DFT results

Within PET-OMAD-S (machine-learned potential), hcp technetium (P6_3/mmc, no. 194) ([1-100] axis strained by +2.4%, remaining dimensions unchanged) is found to have an energy relative to the unstrained cell of 8.339 meV/atom and a uniaxial stress, positive in tension of 8.243 GPa.

Within DFT (PBE), tetragonal Mn2GaAlGe2 (P4mm, no. 99) (-2.4% biaxial strain parallel to (110)) (remark: doubtful: it includes the strain energy of another functional's geometry) is found to have an energy relative to the unstrained cell of 35.80 meV/atom.

orthorhombic Ta2VC3 (Immm, no. 71) ((100) plane strained biaxially by +1.5%, remaining dimensions unchanged) was studied in PET-OMat-S (machine-learned potential), where its energy relative to the unstrained cell equals 10.19 meV/atom and its mean in-plane stress, positive in tension equals 9.856 GPa.

TaVO5 (Pnma) (-3.6% biaxial strain in the (001) plane) was studied in PET-OMat-S+D3(BJ) (machine-learned potential), where its energy relative to the unstrained cell equals 21.30 meV/atom and its mean in-plane stress, positive in tension equals -5.619 GPa.

tetragonal NaBa4Bi3O (I4/mcm, no. 140) (under uniaxial strain of +3% in the [001] direction) was studied in DFT (PBEsol), where its energy relative to the unstrained cell equals 3.733 meV/atom and its uniaxial stress, positive in tension equals 1.171 GPa.

Within PET-OMAD-S (machine-learned potential), fluorite-type cobalt disilicide (Fm-3m, no. 225) (under uniaxial strain of +0.5% in the [111] direction) is found to have an energy relative to the unstrained cell of 0.198 meV/atom and a uniaxial stress, positive in tension of 1.171 GPa.

orthorhombic SZO (Imma, no. 74) ((001) plane strained biaxially by -2.4%, remaining dimensions unchanged) was studied in DFT (PBE), where its energy relative to the unstrained cell equals 18.26 meV/atom and its mean in-plane stress, positive in tension equals -8.826 GPa.

Within PET-MAD-S 1.6 (machine-learned potential), monoclinic Al6P2As3Sb (Cm, no. 8) (under uniaxial strain of +1.6% in the [001] direction) is found to have an energy relative to the unstrained cell of 2.516 meV/atom and a uniaxial stress, positive in tension of 2.165 GPa.

anatase (titania) (+3% biaxial strain parallel to (001)) was studied in DFT (PBE), where its energy relative to the unstrained cell equals 16.90 meV/atom and its mean in-plane stress, positive in tension equals 7.944 GPa.

Within PET-OMAD-S (machine-learned potential), trigonal ordered ZnS0.5Se0.5 (P3m1, no. 156) (-1.2% biaxial strain parallel to (0001)) is found to have an energy relative to the unstrained cell of 2.642 meV/atom and a mean in-plane stress, positive in tension of -1.719 GPa.

rhombohedral In3Ga2Al2P7 (R3m, no. 160) (+2.4% biaxial strain parallel to (10-10)) was studied in PET-OMat-S (machine-learned potential), where its energy relative to the unstrained cell equals 11.19 meV/atom and its mean in-plane stress, positive in tension equals 3.157 GPa.

HfTaNb2N4 (C2/m) (-1% uniaxial strain along [100]) was studied in PET-OMat-S (machine-learned potential), where its energy relative to the unstrained cell equals 0.778 meV/atom and its uniaxial stress, positive in tension equals -2.224 GPa.

zinc-blende ZnTe (+2.4% biaxial strain parallel to (001)) was studied in r2SCAN meta-GGA, where its energy relative to the unstrained cell equals 6.640 meV/atom and its mean in-plane stress, positive in tension equals 1.508 GPa.

monoclinic La2YLuO6 (Pm, no. 6) (under uniaxial strain of +1.5% in the [100] direction) was studied in MACE-MPA-0 (machine-learned potential), where its energy relative to the unstrained cell equals 1.023 meV/atom and its uniaxial stress, positive in tension equals 1.482 GPa.

Within MACE-MPA-0 (machine-learned potential), Pb2ZrTiO6 (Pmm2) (-1% biaxial strain in the (100) plane) (remark: doubtful: it relaxed to a cell whose proportions differ from the given one's by over 8%) is found to have an energy relative to the unstrained cell of 1.077 meV/atom and a mean in-plane stress, positive in tension of -1.198 GPa.

orthorhombic WGeSi (Cmcm, no. 63) (+1% biaxial strain parallel to (010)) was studied in r2SCAN meta-GGA, where its energy relative to the unstrained cell equals 4.059 meV/atom and its mean in-plane stress, positive in tension equals 4.646 GPa.